formula; symmetry; system; method; remark; result
monoclinic ZrO2; P21/c; point defect Tc_Zr, charge state +3; DFT (r2SCAN); such values missed their lab check; "O 1s initial-state CLS (binding-energy scale, perfect-crystal reference) of one atom at a distance of 2.3 Å from the defect centre 0.59 eV; O 1s initial-state CLS (binding-energy scale, perfect-crystal reference) of one atom at a distance of 3.7 Å from the defect centre 0.49 eV; O 1s initial-state CLS (binding-energy scale, perfect-crystal reference) of one atom at a distance of 4.4 Å from the defect centre 0.71 eV"
cubic Y2O3; -; H_i-Ge_Y, charge state 0, at the Y site with 6 O neighbors at 2.28 Å; DFT (r2SCAN); such values missed their lab check; "O 1s initial-state CLS (binding-energy scale, perfect-crystal reference) of one atom at a distance of 3.6 Å from the defect centre 0.05 eV; O 1s binding-energy shift from the defect-free crystal in the initial-state approximation (average of 2 atoms 4.0 Å from the defect center) -0.11 eV"
HfZrO4; Pc; Ti_Hf-N_O, polar orthorhombic phase, alternating Hf/Zr (001) layers, charge state +1, O site coordinated by 2 Hf (2.04–2.14 Å) and 1 Zr (2.17 Å); DFT (r2SCAN); such values missed their lab check; "O 1s initial-state CLS (binding-energy scale, perfect-crystal reference) of one atom at a distance of 3.1 Å from the defect centre 0.06 eV; O 1s initial-state CLS (binding-energy scale, perfect-crystal reference) of one atom at a distance of 3.4 Å from the defect centre 0.10 eV; O 1s binding-energy shift from the defect-free crystal in the initial-state approximation (average of 2 atoms 3.5 Å from the defect center) 0.12 eV; O 1s initial-state CLS (binding-energy scale, perfect-crystal reference) of one atom at a distance of 3.7 Å from the defect centre 0.30 eV; oxygen 1s initial-state core-level shift (CLS) in binding energy with respect to the pristine crystal, for the one atom with the lower value among 2 inequivalent types 4.2 Å from the center of the defect 0.24 eV; initial-state O 1s core-level binding energy shift relative to the pristine crystal for an atom 4.2 Å from the defect center (higher value of 2 inequivalent site types at that distance) 0.33 eV"
monoclinic HfO2; -; Cu_i-S_O, charge state -1, at the O site coordinated by 3 Hf at 2.04–2.14 Å; DFT (r2SCAN); such values missed their lab check; "initial-state O 1s core-level binding energy shift relative to the pristine crystal for an atom 3.2 Å from the defect center (higher value of 2 inequivalent site types at that distance) -0.25 eV; O 1s initial-state CLS (binding-energy scale, perfect-crystal reference) of one atom at a distance of 3.3 Å from the defect centre -0.24 eV; O 1s initial-state CLS (binding-energy scale, perfect-crystal reference) of one atom at a distance of 3.6 Å from the defect centre -0.09 eV; O 1s initial-state CLS (binding-energy scale, perfect-crystal reference) of one atom at a distance of 5.2 Å from the defect centre -0.33 eV"